{"formula": "La3AsTe2", "sg": "Immm", "xc": "r²SCAN+rVV10", "interband contribution to ε2 at 3 eV": 4.6, "interband contribution to ε2 at 5 eV": 9.1}